With r²SCAN, we obtain for half-Heusler PtTmSb a quadrupole coupling eQV_zz of ¹²¹Sb of 0.00 mm/s.
Calculations on milotaite (PdSbSe) with r²SCAN yield a quadrupole coupling eQV_zz of ¹²¹Sb of 11.46 mm/s.